According to DFT (r2SCAN), a (101) slab of AlCdGaTe₄ (space group I4̄, #82) has a γ_surf of 0.35 J m⁻².
At the DFT (r2SCAN) level, a (112) slab of CoFe₃ (space group P4/mmm, #123) shows a γ_surf of 2.78 J m⁻².
According to DFT (r2SCAN), a (011̄) slab of HKO₈P₂Zn₂ (space group P1̄, #2) (remark: perhaps lowered by a distortion) has a γ_surf of 0.45 J m⁻².
At the r²SCAN+rVV10 level, the (100) surface of La2SnSe (space group I41/amd) shows a γ_surf of 0.72 J m⁻².
According to DFT (r2SCAN), a (100) slab of CoHf₂In (space group C2/m, #12) (spin polarisation off) has a γ_surf of 1.73 J m⁻².
At the DFT (r2SCAN) level, a (001) slab of Ru₂ScSi₂ (space group I4/mmm, #139) shows a γ_surf of 1.48 J m⁻².
At the DFT (r2SCAN) level, the (10-10) surface of Hf6NiAl2 (space group P-62m) (no spin) shows a γ_surf of 2.08 J m⁻².
According to DFT (r2SCAN), a (101) slab of InSc (space group P4/mmm, #123) has a γ_surf of 1.10 J m⁻².
According to DFT (r2SCAN), a (010) slab of AlCo₆Mn₅ (space group Cmmm, #65) has a γ_surf of 2.36 J m⁻².
According to DFT (r2SCAN), a (202̄1) slab of Ga₃OsY₂ (space group P6₃/mmc, #194) has a γ_surf of 1.53 J m⁻².
According to DFT (r2SCAN), a (011̄2) slab of N₂SZr₂ (space group P3̄m1, #164) has a γ_surf of 1.17 J m⁻².
At the DFT-PBEsol level, a (210) slab of NTaZr (space group P4/nmm, #129) shows a γ_surf of 2.48 J m⁻².
According to r²SCAN+rVV10, the (100) surface of GeSi7 (space group P-43m) has a γ_surf of 1.70 J m⁻².
According to DFT (r2SCAN), a (010) slab of AuGaSr (space group Imm2, #44) has a γ_surf of 0.90 J m⁻².
At the DFT (r2SCAN) level, a (101) slab of CaMgPd (space group Pnma, #62) shows a γ_surf of 0.81 J m⁻².
According to DFT (r2SCAN), a (041) slab of Ni₂Sc₂Si₃ (space group Cmcm, #63) (spin polarisation off) has a γ_surf of 1.72 J m⁻².